{"formula": "Bi3S3O2", "sg": "I4/mmm", "xc": "HSE06+D3(BJ)", "calculated band gap [eV]": 0.84}
{"formula": "monoclinic Mo4Bi3YN12", "sg": "C2, #5", "xc": "optB88-vdW", "remark": "doubtful: it includes the strain energy of another functional's geometry", "energy of formation [eV per atom]": -0.46}